Computed values

Calculations on silver tantalate (AgTaO3) (#161) with r2SCAN+D3 yield a ΔHf of -2.24 eV per atom.
Calculations on arsenous iodide (AsI3) (#148) with OFR2 (remark: it relaxed far from the starting structure) yield a ΔHf of -0.20 eV per atom. In the lab, it shows a formation enthalpy of -58.2 kJ/mol (D0_5, trigonal, 298 K).